## the gas-phase insertion SiF4 + GeH2 → GeH2FSiF3
ωB97X-D3(BJ) results
length of the reacting Si–F bond in the first reactant: 1.57 angstrom
Mayer bond order (MBO) of the reactive Si–F bond in the first reactant: 1.20
q_Hirshfeld(Si) in the first reactant: 0.69 e

## transition state of the gas-phase ligand exchange InF3 + Si(CH3)3(N(CH3)2) → In(N(CH3)2)F2 + SiF(CH3)3, reaction path with 2S+1 = 1
ωB97X-D3(BJ) results
r(Si–F) for the bond being formed: 1.86 angstrom
Mayer bond order (MBO) of the Si–F bond being formed: 0.59